DFT results

indium scandium oxide (InScO3) (C2/m), at the lattice parameters of InGaO3 / DFT (PBEsol) / average electron effective mass: 0.43 m₀